clean Al(111) surface, surface Al atom (bonded to 9 Al, and to B of the adsorbate; level with the adsorbate-free surface's top heavy atom; one of 2 alike) beside the adsorbed product of the step BCl3 → BCl2* + Cl*, adsorbed at an areal density of 0.91/nm² | r2SCAN ΔSCF on r2SCAN+rVV10 geometries (remark: its lab check passed, but had no case like this; the product may have lower forms) | BE(Al 2p3/2) relative to the Fermi edge with single-line experimental calibration 72.39 eV | Al 2p3/2 CLS relative to the substrate component -0.26 eV | initial-state part of BE(Al 2p3/2) − BE(substrate Al 2p3/2) -0.30 eV | screening component of the substrate-referenced aluminum 2p3/2 binding-energy shift 0.04 eV
amorphous Al<sub>2</sub>O<sub>3</sub> with a surface fluorine density of 7.2 nm⁻², Al atom (bonded to O and 2 C, and to F of the surface) of intact adsorbed AlMe2(OiPr), adsorbed at an areal density of 0.90/nm² | r2SCAN ΔSCF on r2SCAN+rVV10 geometries (remark: its lab check passed, but had no case like this; one small patch, and a learned potential made the glass; the surface is metastable, as it has a lower form; its calibration, in a metal, may not carry over; a bond of the surface opens) | Al 2p3/2 binding energy (referenced to the vacuum level of the adsorbate-free surface, calibrated to one measured line) 79.86 eV
AlN(0001), with three F for every four top Al atoms, Al atom (bonded to 3 C, and to F of the surface) of intact adsorbed AlMe3, coverage 1.00 per nm² | PBEsol ΔSCF on r2SCAN+rVV10 geometries (remark: its lab check passed, but had no case like this; the slab has an unscreened polarization field; the slab's own field lowers the top's lines by roughly 0.55 eV against the substrate's; its calibration, in a metal, may not carry over; a bond of the surface opens) | Al 2p3/2 binding energy (referenced to the vacuum level of the adsorbate-free surface, calibrated to one measured line) 80.61 eV